Simulation summary

formula & system & functional & remark & result \\
\hline
model native oxide of Mo: a-MoO$_3$, 4.1 OH nm⁻² & reaction O-H* + Ru(tmm)(CO)3 → O-Ru(CO)3(tmm·H)* (Ru(tmm)(CO)3 = tricarbonyl(trimethylenemethane)ruthenium) at a full inhibitor layer of pyridine (bound by pyridine → C5H4N* + H*; 2.0 per nm²), supercell area 1.46 nm², p$_{gas}$ = 10 Pa & transition-state theory on rev-vdW-DF2//r2SCAN+rVV10 & not checked against measurements; a structure isn't fully relaxed; from a constrained structure, not a true saddle; one patch of a glass that a learned potential made; with estimated vibrations & activation energy of the reaction from the adsorbed state, from the local Arrhenius slope at 250 °C 0.82 eV; log10(k/s⁻¹) from the adsorbed state at 250 °C 5.2; log10 of the site-normalized forward reaction rate in s⁻¹ at 250 °C, treating the reaction as irreversible -2.1 \\
amorphous Si$_3$N$_4$ surface with 4.3 F atoms and 4.3 NH groups per nm² & reaction N-H* + RuCp2 → N-Ru(C5H5)* + CpH (RuCp2 = bis(cyclopentadienyl)ruthenium), supercell area 1.16 nm², p$_{gas}$ = 10 Pa & transition-state theory on r2SCAN+rVV10 & this method missed its lab check on sticking probabilities; a higher saddle may lie on the way; its edge-sharing tetrahedra may be unusually reactive; one patch of a glass that a learned potential made; the slab has a lower form & activation energy of the reaction from the adsorbed state, from the local Arrhenius slope at 250 °C 2.37 eV; log10 of the first-order pre-exponential factor for reaction of the adsorbed species in s⁻¹ at 250 °C 12.9; log10(k/s⁻¹) from the adsorbed state at 250 °C -10.0; log10(k$_{rev}$/s⁻¹) at 250 °C 4.8; log10 of the site-normalized forward reaction rate in s⁻¹ at 250 °C, treating the reaction as irreversible -16.8 \\
pristine (100) surface of TiN & reaction [C3H4F3S]* + Ru(tmm)(CO)3 → [C3H4F3S]Ru(tmm)(CO)2* + CO (Ru(tmm)(CO)3 = tricarbonyl(trimethylenemethane)ruthenium) at a full inhibitor layer of CF3C2H4SH (bound by CF3C2H4SH → C3H4SF3* + ½ H2; 5.6 per nm²), supercell area 1.78 nm², p$_{gas}$ = 10 Pa & transition-state theory on optB88-vdW//r2SCAN+rVV10 & not checked against measurements; from a constrained structure, not a true saddle; with estimated vibrations & activation energy of the reaction from the adsorbed state, from the local Arrhenius slope at 250 °C 8.09 eV; log10(k/s⁻¹) from the adsorbed state at 250 °C -66.7; log10 of the reaction probability per impingement at T = 250 °C -81.7 \\
Cu (111), bare & reaction [C4H10O3Si]H* + RuO4 → [C4H10O3Si]ORuO2(OH)* at a full inhibitor layer of butyltrihydroxysilane (bound by Si(nBu)(OH)3 → SiC4H11O3* + ½ H2; 5.4 per nm²), supercell area 1.48 nm², p$_{gas}$ = 10 Pa & transition-state theory on optB88-vdW//r2SCAN+rVV10 & not checked against measurements; the reference layer relaxed to a lower form; with estimated vibrations & activation energy of the reaction from the adsorbed state, from the local Arrhenius slope at 250 °C 1.20 eV; log10(k/s⁻¹) from the adsorbed state at 250 °C 0.0; log10(k$_{rev}$/s⁻¹) at 250 °C -2.0; log10 of the reaction probability per impingement at T = 250 °C -11.7 \\
Ru (0001), bare & reaction CoCp2 → C10H9Co* + H* (by C-H scission; CoCp2 = bis(cyclopentadienyl)cobalt) at a full inhibitor layer of acetylacetone (enol) (bound by Hacac → C5H7O2* + ½ H2; 2.5 per nm²), supercell area 1.57 nm², p$_{gas}$ = 10 Pa & transition-state theory on r2SCAN+rVV10 & not checked against measurements; an unconfirmed saddle; the inhibitors move aside, over an unknown barrier; with estimated vibrations & activation energy of the reaction from the adsorbed state, from the local Arrhenius slope at 250 °C 0.70 eV; log10 of the first-order pre-exponential factor for reaction of the adsorbed species in s⁻¹ at 250 °C 11.7; log10(k/s⁻¹) from the adsorbed state at 250 °C 5.0; log10(k$_{rev}$/s⁻¹) at 250 °C 9.5; log10 of the reaction probability per impingement at T = 250 °C -4.0 \\
a-HfO$_2$ with an OH site density of 6.7 sites/nm² & reaction [C2H2N3]* + HfCp(NMe2)3 → NMe2* + [C2H2N3]Hf(C5H5)(NMe2)2* (HfCp(NMe2)3 = (cyclopentadienyl)tris(dimethylamido)hafnium) at a full inhibitor layer of 1,2,4-triazole (bound by triazole + OH* → C2H2N3* + H2O; 4.2 per nm²), supercell area 1.19 nm², p$_{gas}$ = 10 Pa & transition-state theory on ωB97M-V//r2SCAN+rVV10 & not checked against measurements; an unconfirmed saddle; one patch of a glass that a learned potential made; with estimated vibrations & activation energy of the reaction from the adsorbed state, from the local Arrhenius slope at 250 °C 2.00 eV; log10(k/s⁻¹) from the adsorbed state at 250 °C -6.1; log10(k$_{rev}$/s⁻¹) at 250 °C -1.4; log10 of the site-normalized forward reaction rate in s⁻¹ at 250 °C, treating the reaction as irreversible -15.9 \\
α-cristobalite SiO2(101) with 4.9 OCH3 per nm² & reaction Mo(CO)6 → Mo(CO)5* + CO, 1.63 nm² cell, gas at 10 Pa & transition-state theory on optB88-vdW//r2SCAN+rVV10 & r2SCAN+rVV10 missed its lab check on sticking probabilities; a lower, reacted state exists & activation energy of the reaction from the adsorbed state, from the local Arrhenius slope at 250 °C 1.32 eV; log10(k/s⁻¹) from the adsorbed state at 250 °C 0.0; log10(k$_{rev}$/s⁻¹) at 250 °C 9.7; log10 of the reaction probability per impingement at T = 250 °C -11.8 \\
ZnO(0001) (wurtzite, hydroxylated, bridging OH 5.6/nm²) & reaction O-[C3H9Si]* + HfCl4 → O-HfCl3* + [C3H9Si]Cl at a full inhibitor layer of (dimethylamino)trimethylsilane (bound by SiMe3(NMe2) + H* → SiC3H9* + C2H7N; 2.8 per nm²), supercell area 1.44 nm², p$_{gas}$ = 10 Pa & transition-state theory on rev-vdW-DF2//r2SCAN+rVV10 & not checked against measurements; from a constrained structure, not a true saddle; the polar slab has an unscreened field; the top may be a constrained point on the way into the layer; with estimated vibrations & activation energy of the reaction from the adsorbed state, from the local Arrhenius slope at 250 °C 0.72 eV; log10(k/s⁻¹) from the adsorbed state at 250 °C 5.1; log10 of the reaction probability per impingement at T = 250 °C -9.7 \\
wurtzite CoO(0001) with 5.7 bridging OH per nm² (a model of cobalt's native oxide) & reaction O-H* + HfCl4 → O-HfCl3* + HCl at a full inhibitor layer of (dimethylamino)trimethylsilane (bound by SiMe3(NMe2) + H* → SiC3H9* + C2H7N; 2.8 per nm²), less one molecule per cell,, 1.40 nm² cell, gas at 10 Pa & transition-state theory on HSE06-D3(BJ)//r2SCAN+rVV10 & not checked against measurements; from a constrained structure, not a true saddle; the products lie above the transition state; with estimated vibrations & activation energy of the reaction from the adsorbed state, from the local Arrhenius slope at 250 °C 1.00 eV; log10(k/s⁻¹) from the adsorbed state at 250 °C 3.5; log10 of the reaction probability per impingement at T = 250 °C 0.0 \\
a-Al$_2$O$_3$ with an OH site density of 7.2 sites/nm² & reaction O-H* + ZnEt2 → O-ZnEt* + C2H6 (ZnEt2 = diethylzinc) at a full inhibitor layer of aniline (bound by aniline + OH* → C6H6N* + H2O; 4.5 per nm²), less one molecule per cell,, supercell area 1.11 nm², p$_{gas}$ = 10 Pa & transition-state theory on rev-vdW-DF2//r2SCAN+rVV10 & not checked against measurements; crowded by its periodic images; one patch of a glass that a learned potential made; the slab has a lower form; with estimated vibrations & activation energy of the reaction from the adsorbed state, from the local Arrhenius slope at 250 °C 0.91 eV; log10(k/s⁻¹) from the adsorbed state at 250 °C 2.0 \\
(2×1) oxygen-covered Mo(110) surface (½ ML in threefold sites) & reaction Hf(NEtMe)4 → C12H31HfN4* + H* (by C-H scission, on the surface's metal atoms; Hf(NEtMe)4 = tetrakis(ethylmethylamido)hafnium), supercell area 1.12 nm², p$_{gas}$ = 10 Pa & transition-state theory on r2SCAN+rVV10 & this method missed its lab check on sticking probabilities; crowded by its periodic images; other bonds change too; with estimated vibrations & activation energy of the reaction from the adsorbed state, from the local Arrhenius slope at 250 °C 0.35 eV; log10 of the first-order pre-exponential factor for reaction of the adsorbed species in s⁻¹ at 250 °C 13.7; log10(k/s⁻¹) from the adsorbed state at 250 °C 10.3; log10(k$_{rev}$/s⁻¹) at 250 °C 11.4; log10 of the reaction probability per impingement at T = 250 °C 0.0 \\
Pt (111), bare & reaction MoO2Cl2 → MoO2Cl* + Cl* at a full inhibitor layer of trimethoxy(propyl)silane (bound by Si(nPr)(OMe)3 → SiC6H15O3* + ½ H2; 1.8 per nm²), supercell area 1.67 nm², p$_{gas}$ = 10 Pa & transition-state theory on r2SCAN+rVV10 & not checked against measurements; from a constrained structure, not a true saddle; the top may be a constrained point on the way into the layer; with estimated vibrations & activation energy of the reaction from the adsorbed state, from the local Arrhenius slope at 400 °C 0.02 eV; log10 of the first-order pre-exponential factor for reaction of the adsorbed species in s⁻¹ at 400 °C 12.6 \\
Rh (111), bare & reaction Ru(EtCp)2 → C14H17Ru* + H* (by C-H scission; Ru(EtCp)2 = bis(ethylcyclopentadienyl)ruthenium) at a full inhibitor layer of aniline (bound by aniline → C6H6N* + ½ H2; 3.0 per nm²), less one molecule per cell,, supercell area 0.99 nm², p$_{gas}$ = 10 Pa & transition-state theory on optB88-vdW//r2SCAN+rVV10 & not checked against measurements; its electronic state is in doubt; r2SCAN+rVV10's magnetism here may be an artefact; with estimated vibrations & activation energy of the reaction from the adsorbed state, from the local Arrhenius slope at 250 °C 0.39 eV; log10(k/s⁻¹) from the adsorbed state at 250 °C 9.2; log10(k$_{rev}$/s⁻¹) at 250 °C 8.4; log10 of the reaction probability per impingement at T = 250 °C 0.0 \\
W (110), bare & reaction [C4H9S]* + MoO2Br2 → Br* + [C4H9S]MoO2Br* at a full inhibitor layer of butanethiol (bound by BuSH → C4H9S* + ½ H2; 6.1 per nm²), less one molecule per cell,, supercell area 1.48 nm², p$_{gas}$ = 10 Pa & transition-state theory on r2SCAN+rVV10 & not checked against measurements; from a constrained structure, not a true saddle; the adsorbed precursor is ionized, so this holds only at about one per cell; the reference layer relaxed to a lower form; the top may be a constrained point on the way into the layer; with estimated vibrations & activation energy of the reaction from the adsorbed state, from the local Arrhenius slope at 400 °C 0.58 eV; log10 of the first-order pre-exponential factor for reaction of the adsorbed species in s⁻¹ at 400 °C 12.2; log10(k/s⁻¹) from the adsorbed state at 400 °C 7.8 \\
clean (010) surface of orthorhombic NiSi (Pnma, b < a and b < c) & reaction [C4H9S]* + MoCl5 → Cl* + [C4H9S]MoCl4 at a full inhibitor layer of butanethiol (bound by BuSH → C4H9S* + H*; 4.4 per nm²), supercell area 1.13 nm², p$_{gas}$ = 10 Pa & transition-state theory on r2SCAN+rVV10 & not checked against measurements; each molecule is taken to wait as the bound ion; from a constrained structure, not a true saddle; the adsorbed precursor is ionized, so this holds only at about one per cell; the products lie above the transition state; the slab has a lower form; with estimated vibrations & activation energy of the reaction from the adsorbed state, from the local Arrhenius slope at 400 °C 1.32 eV; log10 of the first-order pre-exponential factor for reaction of the adsorbed species in s⁻¹ at 400 °C 12.5; log10(k/s⁻¹) from the adsorbed state at 400 °C 2.6 \\
Si(110), with one H on each top Si atom & reaction Si-H* + Hf(MeCp)2Me(OMe) → Si-Hf(MeCp)2(OMe)* + CH4 (Hf(MeCp)2Me(OMe) = methoxo(methyl)bis(methylcyclopentadienyl)hafnium), 1.25 nm² cell, gas at 10 Pa & transition-state theory on rev-vdW-DF2//r2SCAN+rVV10 & this method missed its lab check on sticking probabilities & activation energy of the reaction from the adsorbed state, from the local Arrhenius slope at 250 °C 1.41 eV; log10(k/s⁻¹) from the adsorbed state at 250 °C -1.8; log10(k$_{rev}$/s⁻¹) at 250 °C -2.5; log10 of the reaction probability per impingement at T = 250 °C -15.4 \\